Computed values

Calculations on TaPd6Sb (P4/mmm) with HSE06 yield an elastic constant C33 of 233.5 GPa, an elastic constant C44 of 37.96 GPa, a Poisson's ratio (Voigt–Reuss–Hill average) of 0.371, a longitudinal wave velocity of the polycrystalline aggregate of 4.480 km/s, a S-wave velocity of the polycrystalline material of 2.030 km/s and an elastic Debye temperature θD of 272.2 K.
Calculations on AlW2V3 (P4/mmm, #123) with HSE06 yield an elastic constant C33 of 347.2 GPa, an elastic constant C44 of 76.90 GPa, a Poisson's ratio (Voigt–Reuss–Hill average) of 0.327, a longitudinal wave velocity of the polycrystalline aggregate of 5.626 km/s, a S-wave velocity of the polycrystalline material of 2.855 km/s and an elastic Debye temperature θD of 392.9 K.
Calculations on C4Cl3CoO4Si (R3, #146) with r²SCAN+D3(BJ) yield an elastic constant C33 of 24.26 GPa, an elastic constant C44 of 4.58 GPa and a Poisson's ratio (Voigt–Reuss–Hill average) of 0.317.
Calculations on Al6MnSi2 (P-62m, #189) with HSE06 yield an elastic constant C33 of 139.2 GPa, an elastic constant C44 of 72.63 GPa, a Poisson's ratio (Voigt–Reuss–Hill average) of 0.249, a longitudinal wave velocity of the polycrystalline aggregate of 7.622 km/s, a S-wave velocity of the polycrystalline material of 4.404 km/s and an elastic Debye temperature θD of 588.3 K.
Calculations on Ni2Ir7 (P-31m, #162) with PBEsol yield an elastic constant C33 of 655.8 GPa, an elastic constant C44 of 166.6 GPa, a Poisson's ratio (Voigt–Reuss–Hill average) of 0.270, a longitudinal wave velocity of the polycrystalline aggregate of 5.471 km/s, a S-wave velocity of the polycrystalline material of 3.073 km/s and an elastic Debye temperature θD of 428.9 K.
Calculations on Ca4PS2Cl (I4/mmm) with HSE06 yield an elastic constant C33 of 89.73 GPa, an elastic constant C44 of 29.98 GPa, a Poisson's ratio (Voigt–Reuss–Hill average) of 0.216, a longitudinal wave velocity of the polycrystalline aggregate of 6.262 km/s, a S-wave velocity of the polycrystalline material of 3.770 km/s and an elastic Debye temperature θD of 430.5 K.
Calculations on Ta4Ni (I4/m) with r2SCAN yield an elastic constant C33 of 260.8 GPa, an elastic constant C44 of 52.44 GPa, a Poisson's ratio (Voigt–Reuss–Hill average) of 0.394, a longitudinal wave velocity of the polycrystalline aggregate of 4.130 km/s, a S-wave velocity of the polycrystalline material of 1.728 km/s and an elastic Debye temperature θD of 227.8 K.
With optPBE-vdW, we obtain for Pd2PtAl5 (I4/mmm, #139) an elastic constant C33 of 145.4 GPa, an elastic constant C44 of 49.34 GPa, a Poisson's ratio (Voigt–Reuss–Hill average) of 0.332, a longitudinal wave velocity of the polycrystalline aggregate of 5.058 km/s, a S-wave velocity of the polycrystalline material of 2.536 km/s and an elastic Debye temperature θD of 343.0 K.